First-principles data

[r2SCAN+rVV10] mitrofanovite Pt₃Te₄: states at the Fermi level per eV per atom of its element (Pt 5d) = 0.17, states at the Fermi level per eV per atom of its element (Te 5s) = 0.014, states at the Fermi level per eV per atom of its element (Te 5p) = 0.32
[r2SCAN] Ca₄GaSb (calcium gallium antimonide) (#123) (remark: metallic, and in good metals electrons carry most of the heat): bulk over shear modulus = 1.48, longitudinal sound speed = 4.63 km/s, transverse sound speed = 2.76 km/s, mean sound speed = 3.05 km/s, Debye temperature = 282 K, minimum lattice thermal conductivity = 0.54 W/(m K)
[r2SCAN+U shifted to the HSE06 gap] Cs₂LiVF₆ (cesium lithium vanadium fluoride) (#12): onset of direct absorption at 1 per μm = 7.24 eV, calculated onset above band gap = 3.62 eV, onset of direct absorption at 10 per μm = 7.53 eV, direct absorption at 589 nm = 0.00 per μm, efficiency of an ideal solar cell 0.5 μm thick by direct absorption = 0.1 %
[r2SCAN] Ni₂Pt₃Ag intermetallic (#164): volume = 14.3 Å³/atom
[r2SCAN] Ti₅Fe₃ intermetallic (#123): mean field temperature = 54 K, Curie Weiss temperature = 54 K
[r2SCAN] YGaGe (yttrium gallium germanide) (#109): mean interband ε2 from 800 to 2500 nm = 39
[r2SCAN+rVV10] Zr₂BiTe (zirconium bismuth telluride) (#14): electrons per atom (filled shells, Te 5s) = 1.6, band centre from the Fermi level (filled shells, Te 5s) = -12.44 eV, electrons per atom (filled shells, Te 5p) = 4.3, band centre from the Fermi level (filled shells, Te 5p) = -4.23 eV
[HSE06] MnRh₅S (manganese rhodium sulfide) (#123): calculated band gap = 0.00 eV